HfO2 (Pca21), polar orthorhombic structure, axes b < c < a, in tension along [001], other stresses relaxed
functional: RPBE
remark: the same calculation in r2SCAN missed its lab check; the functionals may not fail in the same way; the crystal gives way abruptly
ideal tensile strength (ITS, first local maximum in true stress): 15.0 GPa

TiN (Fm-3m), ordered alloy formed by replacing 1 out of every 8 Ti atoms with V, neutral Ti7VN8 cell of symmetry Fm-3m, in tension along [100], other stresses relaxed
functional: DFT-r2SCAN
remark: not checked against measurements; earlier instabilities weren't tested; the pure host has one before its peak
ideal tensile strength (ITS, first local maximum in true stress): 34.0 GPa
engineering tensile strain at peak stress: 15 %

InAs (F-43m), constant hydrostatic P = 8 GPa, tension ∥ [100], other σ_ij relaxed, σ and ε referenced to the state under P alone
functional: HSE06 on r²SCAN geometries
remark: not checked against measurements; in r2SCAN an instability sets in before the peak
ideal strength in tension, estimated at the strain where the r2SCAN stress peaks: 19.3 GPa

ZnTe (F-43m), in tension along [100], other stresses relaxed
functional: DFT-PBEsol
remark: the same calculation in r2SCAN missed its lab check; in r2SCAN an instability sets in before the peak
ideal tensile strength (ITS, first local maximum in true stress): 15.5 GPa

perfect crystal of hcp Ru, ideal tension perpendicular to (10-11), 0 K, in-plane lattice held, zero shear strain, minimum-size cell with no slip freedom
functional: DFT-r2SCAN
remark: not checked against measurements
maximum normal stress in a first-principles tensile test: 47.4 GPa

ZnSe (F-43m), tensile loading in the [111] direction, uniaxial stress state
functional: RPBE
remark: the same calculation in r2SCAN missed its lab check
ideal tensile strength (ITS, first local maximum in true stress): 6.75 GPa

Cu (Fm-3m), ordered alloy formed by replacing 1 out of every 16 Cu atoms with Ir, neutral Im-3m Cu15Ir cell, [110] uniaxial tensile loading, all other stresses relaxed to zero
functional: DFT-r2SCAN
remark: not checked against measurements; earlier instabilities weren't tested
ideal tensile strength (ITS, first local maximum in true stress): 5.70 GPa
engineering tensile strain at peak stress: 7.5 %
solute-induced relative change in the host's ideal strength in tension: 4.8 %